First-principles data

We ran transition-state theory on PBEsol with r²SCAN+rVV10's prefactor on a single Hf adatom at a densely packed step edge of W(110) (remark: the same calculation in r2SCAN+rVV10 missed its lab check on barriers) and found that its k<sub>edge</sub> per path for hopping along the step foot (T = 25 °C) is 26 s⁻¹, its k<sub>edge</sub> per path for hopping along the step foot (T = 100 °C) is 3900 s⁻¹, its k<sub>edge</sub> per path for hopping along the step foot (T = 250 °C) is 1.2e+06 s⁻¹ and its k<sub>edge</sub> per path for hopping along the step foot (T = 400 °C) is 2.8e+07 s⁻¹. When a single Ir adatom at a densely packed step edge of V(110) is calculated with transition-state theory on r²SCAN+rVV10 with PBEsol's prefactor (remark: this method missed its lab check on barriers; the program warned about an electronic state), the k<sub>edge</sub> per path for hopping along the step foot (T = 25 °C) is 1800 s⁻¹, the k<sub>edge</sub> per path for hopping along the step foot (T = 100 °C) is 110000 s⁻¹, the k<sub>edge</sub> per path for hopping along the step foot (T = 250 °C) is 1.3e+07 s⁻¹ and the k<sub>edge</sub> per path for hopping along the step foot (T = 400 °C) is 1.9e+08 s⁻¹. When a single Bi adatom at an A step (with a square microfacet) of Al(111) is calculated with transition-state theory on r²SCAN+rVV10 (remark: this method missed its lab check on barriers), the k<sub>edge</sub> per path for hopping along the step foot (T = 25 °C) is 1.2e+06 s⁻¹, the k<sub>edge</sub> per path for hopping along the step foot (T = 100 °C) is 2e+07 s⁻¹, the k<sub>edge</sub> per path for hopping along the step foot (T = 250 °C) is 4.9e+08 s⁻¹ and the k<sub>edge</sub> per path for hopping along the step foot (T = 400 °C) is 2.9e+09 s⁻¹. When a single W adatom at a B step (with a triangular microfacet) of Mg(0001) is calculated with transition-state theory on r²SCAN+rVV10 (remark: this method missed its lab check on barriers; the search for paths was incomplete; the adatom is metastable, as it's lower once it enters or rearranges the surface; a saddle lies slightly off the traced path; functionals disagree on its spin; the prefactor is assumed, and may be tenfold off), the k<sub>edge</sub> per path for hopping along the step foot (T = 25 °C) is 3e+09 s⁻¹, the k<sub>edge</sub> per path for hopping along the step foot (T = 100 °C) is 1e+10 s⁻¹ and the k<sub>edge</sub> per path for hopping along the step foot (T = 250 °C) is 3.9e+10 s⁻¹. When the Cr monomer at an A step (square microfacet) on Ru(0001) is calculated with transition-state theory on PBEsol (remark: the same calculation in r2SCAN+rVV10 missed its lab check on barriers; functionals disagree on its spin), the k<sub>edge</sub> per path for hopping along the step foot (T = 25 °C) is 5.2 s⁻¹, the k<sub>edge</sub> per path for hopping along the step foot (T = 100 °C) is 1300 s⁻¹, the k<sub>edge</sub> per path for hopping along the step foot (T = 250 °C) is 750000 s⁻¹ and the k<sub>edge</sub> per path for hopping along the step foot (T = 400 °C) is 2.5e+07 s⁻¹. We ran transition-state theory on RPBE on the Ta monomer at an A step (square microfacet) on Ni(111) (remark: the same calculation in r2SCAN+rVV10 missed its lab check on barriers; the adatom is metastable, as it's lower once it enters or rearranges the surface) and found that its k<sub>edge</sub> per path for hopping along the step foot (T = 25 °C) is 130000 s⁻¹, its k<sub>edge</sub> per path for hopping along the step foot (T = 100 °C) is 3.7e+06 s⁻¹, its k<sub>edge</sub> per path for hopping along the step foot (T = 250 °C) is 1.7e+08 s⁻¹ and its k<sub>edge</sub> per path for hopping along the step foot (T = 400 °C) is 1.5e+09 s⁻¹. When the Mg monomer at an A step (square microfacet) on Cu(111) is calculated with transition-state theory on PBEsol with r²SCAN+rVV10's prefactor (remark: the same calculation in r2SCAN+rVV10 missed its lab check on barriers), the k<sub>edge</sub> per path for hopping along the step foot (T = 25 °C) is 8.5e+09 s⁻¹, the k<sub>edge</sub> per path for hopping along the step foot (T = 100 °C) is 2.9e+10 s⁻¹ and the k<sub>edge</sub> per path for hopping along the step foot (T = 250 °C) is 1.2e+11 s⁻¹. When the In monomer at an A step (square microfacet) on Re(0001) is calculated with transition-state theory on r²SCAN+rVV10 (remark: this method missed its lab check on barriers), the k<sub>edge</sub> per path for hopping along the step foot (T = 25 °C) is 5.2e+06 s⁻¹, the k<sub>edge</sub> per path for hopping along the step foot (T = 100 °C) is 7.2e+07 s⁻¹, the k<sub>edge</sub> per path for hopping along the step foot (T = 250 °C) is 1.4e+09 s⁻¹ and the k<sub>edge</sub> per path for hopping along the step foot (T = 400 °C) is 7.5e+09 s⁻¹.